Computed values

crystal; system; method; remark; on-site force constant of K (softest direction) [eV/Å²]; on-site force constant of K (intermediate direction) [eV/Å²]; on-site force constant of K (stiffest direction) [eV/Å²]
c-In2O3; potassium dopant on an indium site, S6 site of the In sublattice, net charge -2; r2SCAN; rough, as an atom is too loosely held to be harmonic; 3.3; 9.2; 9.2